Simulation summary

Calculations on the reaction MoOF4(g) + 3 CH3CH2OH(g) → Mo(s) + 3 CH3CHO(g) + H2O(g) + 4 HF(g) with r2SCAN+rVV10//rev-vdW-DF2 (remark: this method missed its lab check, putting depositions too far uphill) yield an electronic reaction energy of 4.33 eV, a reaction free energy with each gas at 1 bar (200 °C) of 1.19 eV, a reaction free energy with each gas at 1 bar (300 °C) of 0.61 eV and a reaction free energy with each gas at 1 bar (400 °C) of 0.03 eV.

Calculations on the MoCl(a) → Mo(a) + Cl(a) dissociation step on the Si-terminated (112) facet of tetragonal MoSi$_2$ with r2SCAN+rVV10//rev-vdW-DF2 (remark: the same calculation in rev-vdW-DF2 missed its lab check) yield an activation barrier from the adsorbed reactant of 1.17 eV.

Calculations on the fcc Rh(111)/C (3.6 atoms/nm²)/fcc Rh(111) interface (aligned leads with parallel close-packed rows, layers given bottom to top) with r2SCAN (remark: an idealized interface) yield a net Bader charge per area of the C of -2.1 e/nm².

Calculations on the reaction [C4H10O3P]* + Mo(cht)(CO)3 → [C4H10O3P]Mo(cht)(CO)2* + CO (Mo(cht)(CO)3 = tricarbonyl(cycloheptatriene)molybdenum) at a full inhibitor layer of butylphosphonic acid (bound by BuPO3H2 + OH* → PC4H10O3* + H2O; 3.4 per nm²) on amorphous SiO$_2$ with 4.1×10¹⁴ OH/cm² (simulation cell cross-section 1.45 nm²) with rev-vdW-DF2//r2SCAN+rVV10 (remark: not checked against measurements; one patch of a glass that a learned potential made; the slab has a lower form) yield a reaction energy (from the separated reactants to the adsorbed products) of 0.85 eV.

With r2SCAN+rVV10, we obtain for the reaction Si-O + H2O → Si-OH + H-O of one molecule with one Si-O bond in MgSiO$_3$ in non-crystalline form (at one 1.55 Å bond picked for a low transition state, with the attacked Si bonded to 4 O, and the leaving O to 1 Si and 1 Mg at an angle of 151° to the bond, in the product) (remark: a learned potential made the glass; other bonds change too; the attacked bond doesn't fully break) a Bader charge of the attacked Si of 3.24 e, a Bader charge of the leaving O of -1.47 e, a Bader charge of the molecule's O of -1.48 e and a Bader charge of the transferred H of 0.63 e.

Calculations on interstitial O near the interface of amorphous SiO2 on amorphous InGaZnO4 (1.6 Å into the amorphous SiO2 from interface 2, bonded to 2 O at charge +2, bonded to 2 Si at charge -2) with HSE06 (remark: one site in one model; a metastable level; the defect moves or rebonds away from this site; not converged with the cell's size; this method missed its lab check; includes rebonding) yield a vertical level above valence band of amorphous InGaZnO4 (charge -1 to -2) of 3.66 eV, a relaxation energy after the vertical transition (charge -1 to -2) of 1.78 eV, a vertical level above valence band of amorphous InGaZnO4 (charge -2 to -1) of 0.23 eV, a relaxation energy after the vertical transition (charge -2 to -1) of 1.65 eV and a mass-weighted displacement ΔQ between the charge states (-1/-2) of 7.4 amu^½ Å.

Calculations on the reaction CH2CHC* → CH2CC* + H* on Al-terminated Al3Ti(110) with harmonic transition-state theory on RPBE//rev-vdW-DF2 yield a log10 of the forward rate constant in s⁻¹ (200 °C) of 1.9, a log10 of the forward rate constant in s⁻¹ (300 °C) of 3.9, a log10 of the forward rate constant in s⁻¹ (400 °C) of 5.4 and a log10 of the backward rate constant in s⁻¹ (300 °C, per site at unit coverages) of 7.6.

Calculations on the gas-phase dissociation TiFCl3⁺ → TiFCl2 + Cl⁺ with ωB97M-V//ωB97X-D3(BJ) (remark: not checked against measurements) yield a dissociation energy at 0 K of 5.21 eV.

Calculations on the gas-phase reaction Te(vinyl)Cl → TeCl + vinyl with r2SCAN-D4//PBE0-D3(BJ) (remark: not checked against measurements; spin-orbit coupling is treated only roughly) yield a bond dissociation enthalpy at 298 K of 239.6 kJ/mol.

With ωB97M-V/SMD//B3LYP-D4, we obtain for the second transition state in the aqueous cleavage of the Si-Si bond of SiH2(OH)-SiH2BH3⁻ (a cluster model of boron-doped silicon) by F⁻ (3 further explicit waters, etchant at 1 mol/L, associative path; at this point: Si-Si breaks and 2 H transfers) (remark: continuum solvation is poor at so high a charge) a Si-Si Wiberg bond order (bond to the leaving group) of 0.09, an intrinsic atomic orbital charge on the central Si of 1.42 e and an intrinsic atomic orbital charge on the leaving Si of -0.18 e.

Calculations on the B + Cr system (two neutral atoms in free space) (lowest state found, a positive value means Cr is the positive end of the dipole) with scalar-relativistic r2SCAN yield a dipole moment (1.4 Å apart) of 4.75 D, a dipole moment (1.5 Å apart) of 4.94 D and a dipole moment (1.6 Å apart) of 1.89 D.

Calculations on the hcp Ru(0001) / 7 atomic planes of hcp Ti(0001) / hcp Ru(0001) junction (lowest layer named first, shared in-plane supercell holding 16:13:16 surface cells, peak strain 1.5%, angle between close-packed rows across the lower interface 14°, across the upper 14°) with RPBE (remark: the same calculation in r2SCAN missed its lab check; an idealized interface) yield a work of adhesion (between the Ti and the upper Ru) of 4.35 J/m².

Calculations on the Σ9 (114)[1-10] symmetric tilt grain boundary in fcc Ag with r2SCAN (remark: a lower structure may exist; may depend on the cell's size) yield a radius of the largest interstitial hole, to the nearest nucleus of 2.18 Å.

Calculations on an O atom (bonded to 2 Ga and 2 Zn; 2.82 Å from the defect) at interstitial H (charge -1; as a hydroxyl; nearest metals Ga at 2.4 Å, Ga at 2.5 Å, Zn at 2.5 Å, Zn at 2.7 Å and In at 2.9 Å) in low-density amorphous InGaZnO$_4$ (5.53 g/cm³) with r2SCAN (remark: not checked against measurements; a learned potential made the glass; metals trap two of the electrons, and in HSE06 such forms are almost never as stable as charge +1; includes a lasting rearrangement of the glass; without the cell's charged background, about 0.2 eV higher per unit of positive charge; with the core hole its sign may differ) yield an initial-state O 1s binding-energy shift (relative to its element's mean in the defect-free film) of -0.13 eV and an initial-state O 1s binding-energy shift (relative to the same atom without the defect) of 0.03 eV.

Calculations on O$_{\mathrm{i}}$ in rhombohedral aluminum fluoride with G₀W₀@r2SCAN + r2SCAN relaxation energies (remark: a lower state may be missing; the host's gap may be too narrow; not converged with the cell's size; not checked against measurements) yield a transition level above valence band (+1/0) of 3.28 eV and a transition level above valence band (0/-1) of 8.00 eV.

Calculations on the gas-phase ion-pair formation e⁻ + dmp → CH2NMe2⁻ + C2H4⁺ + e⁻ (parent molecule: 3-dimethylaminopropyl radical) with CCSD(T)//ωB97X-D3(BJ) (remark: not checked against measurements) yield a thermochemical threshold energy at 0 K of 11.29 eV.

With HSE06 on r2SCAN geometries, we obtain for an In atom (bonded to 6 O at 2.12 to 2.40 Å) in amorphous In-Zn-O with In:Zn = 1:3 (pristine, quenched model 1) (remark: such values missed their lab check, which had only other elements; a learned potential made the glass) a quadrupole coupling C_Q of ¹¹⁵In of -240 MHz.

With ωB97M-V//PBE0-D3(BJ), we obtain for the gas-phase reaction MoCl5(thf) → MoCl5 + THF (thf: tetrahydrofuran) (remark: this method missed its lab check) a bond dissociation enthalpy at 298 K of 82.2 kJ/mol, a Gibbs energy of reaction at 298 K and 1 bar of 31 kJ/mol, a Gibbs energy of reaction at 500 K and 1 bar of -4 kJ/mol and a Gibbs energy of reaction at 700 K and 1 bar of -39 kJ/mol.

With RPBE on rescaled r2SCAN geometries, we obtain for the F-O pair (interstitial F and interstitial O) in CuAl2 (space group I4/mcm) (θ phase structure, 96-site supercell, 2.94 Å apart, sharing no host neighbours, F beside 2 Al, O beside 4 Al) (remark: not checked against measurements) a binding energy (positive if they attract) of 0.275 eV.

With RPBE//rev-vdW-DF2, we obtain for *SiHCl$_3$ → *SiHCl$_2$ + *Cl on the Co/Si-terminated CoSi$_2$(110) facet (remark: it probably has a faster way to split; the reactant is unbound in this method, so this means little) an activation barrier from the adsorbed reactant of 0.67 eV.

With TASK, we obtain for an H interstitial near where Al$_2$O$_3$ meets the (0001) face of GaN (Ga-face (0001) GaN against a-Al$_2$O$_3$, interface 1, 3.7 Å into the amorphous side, neighbours 1 O (charge +1) or 2 Al (charge -1)) (remark: one site in one model; shallow levels aren't counted; its depth differs with its charge) a stable charge with the Fermi level at the VBM of GaN of 1 e and a stable charge with the Fermi level at the CBM of GaN of -1 e.

Calculations on C$_{\mathrm{N}}$ in YAl$_3$N$_4$ (space group Cm, no. 8) (ordered alloy, 2a site coordinated by 2 Al and 2 Y at an average distance of 1.99 Å) with r2SCAN (remark: this charge state isn't settled) yield a distance from the C atom to its nearest neighbour, N (charge +4) of 1.20 Å, a displacement of the C atom from the lattice site (charge +4) of 2.34 Å, a distance from the C atom to its nearest neighbour, N (charge +3) of 1.21 Å, a displacement of the C atom from the lattice site (charge +3) of 2.34 Å, a distance from the C atom to its nearest neighbour, N (charge +2) of 1.45 Å and a displacement of the C atom from the lattice site (charge +2) of 0.85 Å.

With r2SCAN+rVV10 with PBEsol's Born charges and ε∞, we obtain for perovskite SrTiO$_3$:Ca (4 Ca_Sr per 8 f.u.) (one quasi-random cell, (001) film at 0% biaxial strain, space group Pm, pseudocubic axes a ≤ b, single domain at 0 K and fixed strain) (remark: this method missed its lab check; the perovskite cell's tilts and polarity may come from its cation order; for one orientation of the dopants; the cell is polar, so this may be a frozen ferroelectric's response; omits the quantum motion that keeps real SrTiO3 non-polar) a mean static permittivity of 376, a static permittivity normal to the film of 169, a static permittivity along a of 52.6, a static permittivity along b of 910 and a static permittivity along c of 169.

Calculations on gaseous Cu(acac)(CNMe) (name: (acetylacetonato)(methyl isocyanide)copper) with binary-encounter-Bethe (BEB) theory on Hartree-Fock orbitals with an ωB97M-V threshold (remark: not checked against measurements; its ionization threshold is unsure; Hartree-Fock's electronic state may differ from DFT's) yield a total electron-impact ionization cross section at 50 eV of 19.9 Å², a total electron-impact ionization cross section at 70 eV of 22.0 Å², a total electron-impact ionization cross section at 100 eV of 22.4 Å², a total electron-impact ionization cross section at 200 eV of 19.3 Å², a total electron-impact ionization cross section at 500 eV of 12.2 Å² and a total electron-impact ionization cross section at 1000 eV of 7.68 Å².